DFT results

- α-Al2O3 (space group R-3c), Zn on Al's site next to Zn on Al's site, charge -1, spin 1/2, about C1 symmetry, nucleus: O with 3 Al at 1.82 to 1.93 Å and 1 Zn at 1.92 Å, 3.91 Å from the atom with the most spin: DD-PBE0 on HSE06 geometries (remark: HSE06, which gave the structure, may spread the hole too far) isotropic ¹⁷O hyperfine coupling a -9.46 MHz, axial ¹⁷O hyperfine coupling b (A∥ = a + 2b) -6.19 MHz, quadrupole coupling eQVzz/h of ¹⁷O 2.30 MHz, net spin on the atom (in its Voronoi cell) 0.034 electrons
- HfZrO₄ (space group #7), W_Hf–La_Hf pair, polar orthorhombic phase, Hf and Zr in alternate (001) planes, charge -2, spin 3/2, about C1 symmetry, nucleus: O with 1 Hf at 2.01 Å and 2 Zr at 2.02 to 2.15 Å, 2.91 Å from the atom with the most spin: HSE isotropic ¹⁷O hyperfine coupling a -6.79 MHz, axial ¹⁷O hyperfine coupling b (A∥ = a + 2b) -0.77 MHz, quadrupole coupling eQVzz/h of ¹⁷O -0.93 MHz, field-gradient asymmetry η 0.76, net spin on the atom (in its Voronoi cell) 0.028 electrons, net s spin on the atom (in its PAW sphere) 0.002 electrons
- alpha-quartz SiO₂, Zr_Si–B_Si pair, charge 0, spin 1/2, about C1 symmetry, nucleus: O with 1 B at 1.48 Å and 1 Zr at 2.06 Å, with the most spin: PBEsol on HSE06 geometries isotropic ¹⁷O hyperfine coupling a -31.0 MHz, axial ¹⁷O hyperfine coupling b (A∥ = a + 2b) -80.6 MHz, quadrupole coupling eQVzz/h of ¹⁷O -7.97 MHz, net spin on the atom (in its Voronoi cell) 0.529 electrons
- ZnO, Na_Zn–Cu_Zn pair, charge -1, spin 1/2, about Cs symmetry, nucleus: O with 1 Cu at 1.86 Å, 2 Zn at 1.92 Å and 1 Na at 2.22 Å, 1.86 Å from the atom with the most spin: HSE isotropic ¹⁷O hyperfine coupling a -30.5 MHz, axial ¹⁷O hyperfine coupling b (A∥ = a + 2b) -17.9 MHz, quadrupole coupling eQVzz/h of ¹⁷O 4.11 MHz, field-gradient asymmetry η 0.38, net spin on the atom (in its Voronoi cell) 0.103 electrons, net s spin on the atom (in its PAW sphere) 0.004 electrons
- monoclinic Ga₂O₃, Zn_Ga–S_O pair, charge 0, spin 1/2, on the Ga site with 4 O at a mean 1.84 Å and the O site with 3 Ga at a mean 1.91 Å, about Cs symmetry, nucleus: O with 2 Ga at 1.81 to 1.87 Å and 1 Zn at 1.87 Å, 3.02 Å from the atom with the most spin, mean of 2 alike: HSE (remark: this charge is never the stable one) isotropic ¹⁷O hyperfine coupling a -8.79 MHz, axial ¹⁷O hyperfine coupling b (A∥ = a + 2b) -6.50 MHz, quadrupole coupling eQVzz/h of ¹⁷O 5.93 MHz, field-gradient asymmetry η 0.47, net spin on the atom (in its Voronoi cell) 0.036 electrons, net s spin on the atom (in its PAW sphere) 0.001 electrons
- MgO, substitutional vanadium on the magnesium site, charge +1, spin 1, about D4h symmetry, nucleus: O with 1 V at 2.02 Å and 5 Mg at 2.13 to 2.21 Å, 2.02 Å from the atom with the most spin, mean of 4 alike: DD-PBE0 on HSE06 geometries isotropic ¹⁷O hyperfine coupling a 1.50 MHz, axial ¹⁷O hyperfine coupling b (A∥ = a + 2b) -2.25 MHz, net spin on the atom (in its Voronoi cell) 0.014 electrons
- monoclinic ZrO₂ (space group #14), Ge_Zr–Ge_Zr pair, charge -1, spin 1/2, about C1 symmetry, nucleus: O with 1 Ge at 1.87 Å and 2 Zr at 2.09 to 2.11 Å, 1.87 Å from the atom with the most spin: HSE (remark: this charge is never the stable one) isotropic ¹⁷O hyperfine coupling a -20.3 MHz, axial ¹⁷O hyperfine coupling b (A∥ = a + 2b) -9.91 MHz, quadrupole coupling eQVzz/h of ¹⁷O -3.03 MHz, field-gradient asymmetry η 0.62, net spin on the atom (in its Voronoi cell) 0.058 electrons, net s spin on the atom (in its PAW sphere) 0.003 electrons
- rutile TiO₂, Mg_Ti–Al_Ti pair, charge 0, spin 1/2, about C1 symmetry, nucleus: O with 3 Ti at 1.92 to 2.03 Å, 2.98 Å from the atom with the most spin: r2SCAN on HSE06 geometries (remark: a lower, rearranged state exists; in a test radical the isotropic part was over 25% off the all-electron value) isotropic ¹⁷O hyperfine coupling a -6.92 MHz, axial ¹⁷O hyperfine coupling b (A∥ = a + 2b) -7.33 MHz
- ZrSiO4 (space group I41/amd), Al on Si's site next to a vacancy of O, charge +2, spin 1/2, about C1 symmetry, nucleus: O with 1 Si at 1.62 Å and 2 Zr at 2.18 to 2.28 Å, 2.45 Å from the atom with the most spin: PBEsol on HSE06 geometries isotropic ¹⁷O hyperfine coupling a -5.20 MHz, axial ¹⁷O hyperfine coupling b (A∥ = a + 2b) -4.08 MHz, net spin on the atom (in its Voronoi cell) 0.023 electrons
- cubic Y₂O₃ (space group #206), point defect Bi_Y, charge +1, spin 1/2, on the Y site with 6 O at a mean 2.28 Å, about S6 symmetry, nucleus: O with 4 Y at 2.24 to 2.33 Å, 4.7 Å from the atom with the most spin, mean of 6 alike: DD-PBE0 on HSE06 geometries (remark: this charge is never the stable one) isotropic ¹⁷O hyperfine coupling a -1.26 MHz, axial ¹⁷O hyperfine coupling b (A∥ = a + 2b) -0.77 MHz, quadrupole coupling eQVzz/h of ¹⁷O -0.81 MHz, net spin on the atom (in its Voronoi cell) 0.004 electrons
- hafnon (HfSiO₄), Si_Hf–N_O pair, charge -2, spin 1/2, about C1 symmetry, nucleus: O with 1 Si at 1.59 Å and 1 Hf at 2.07 Å, 2.81 Å from the atom with the most spin: r2SCAN on HSE06 geometries (remark: in a test radical the isotropic part was over 25% off the all-electron value) isotropic ¹⁷O hyperfine coupling a -56.1 MHz, axial ¹⁷O hyperfine coupling b (A∥ = a + 2b) -4.09 MHz
- rutile SnO₂ (space group #136), point defect S_O, charge +1, spin 1/2, about C2v symmetry, nucleus: O with 3 Sn at 2.06 to 2.08 Å, 2.98 Å from the atom with the most spin, mean of 4 alike: PBEsol on HSE06 geometries (remark: this charge is never the stable one) isotropic ¹⁷O hyperfine coupling a -3.94 MHz, axial ¹⁷O hyperfine coupling b (A∥ = a + 2b) -6.86 MHz, quadrupole coupling eQVzz/h of ¹⁷O 5.90 MHz, net spin on the atom (in its Voronoi cell) 0.044 electrons
- monoclinic HfO₂ (space group #14), Ta_Hf–In_Hf pair, charge +1, spin 1/2, about C1 symmetry, nucleus: O with 3 Hf at 2.04 to 2.19 Å, 2.7 Å from the atom with the most spin: PBEsol on HSE06 geometries isotropic ¹⁷O hyperfine coupling a -6.92 MHz, axial ¹⁷O hyperfine coupling b (A∥ = a + 2b) -13.8 MHz, net spin on the atom (in its Voronoi cell) 0.088 electrons
- hexagonal La2O3 (space group P-3m1), Ge on La's site next to Si on La's site, charge +1, spin 1/2, about C1 symmetry, nucleus: O with 1 Ge at 1.87 Å and 5 La at 2.76 to 3.01 Å, 1.87 Å from the atom with the most spin: PBEsol on HSE06 geometries (remark: this charge is never the stable one) isotropic ¹⁷O hyperfine coupling a -41.2 MHz, axial ¹⁷O hyperfine coupling b (A∥ = a + 2b) -20.5 MHz, quadrupole coupling eQVzz/h of ¹⁷O -4.26 MHz, net spin on the atom (in its Voronoi cell) 0.135 electrons
- InGaZnO4 (space group P2/m), vacancy of O, Ga and Zn ordered in rows, charge +1, spin 1/2, on the O site with 3 In and 1 Zn at a mean 2.12 Å, about Cs symmetry, nucleus: O with 2 Ga at 1.90 Å and 1 Zn at 1.94 Å, 3.21 Å from the atom with the most spin: DD-PBE0 on HSE06 geometries (remark: this charge is never the stable one) isotropic ¹⁷O hyperfine coupling a -24.8 MHz, axial ¹⁷O hyperfine coupling b (A∥ = a + 2b) -3.21 MHz, quadrupole coupling eQVzz/h of ¹⁷O 5.61 MHz, net spin on the atom (in its Voronoi cell) 0.025 electrons
- 4H-SiC, Oᵢ–Si_C pair, 4H polytype, charge -1, spin 1/2, on the hexagonal site of C, about Cs symmetry, nucleus: O with 4 Si at 1.82 to 1.90 Å, part of the defect, 1.82 Å from the atom with the most spin: r2SCAN on HSE06 geometries (remark: this charge is never the stable one; in a test radical the isotropic part was over 25% off the all-electron value) isotropic ¹⁷O hyperfine coupling a -91.1 MHz, axial ¹⁷O hyperfine coupling b (A∥ = a + 2b) -24.7 MHz
- quartz-type GeO₂, Y_Ge–Al_Ge pair, charge -1, spin 1/2, about C1 symmetry, nucleus: O with 1 Al at 1.81 Å and 1 Y at 2.22 Å, with the most spin: PBEsol on HSE06 geometries isotropic ¹⁷O hyperfine coupling a -20.8 MHz, axial ¹⁷O hyperfine coupling b (A∥ = a + 2b) -103 MHz, quadrupole coupling eQVzz/h of ¹⁷O -12.4 MHz, net spin on the atom (in its Voronoi cell) 0.723 electrons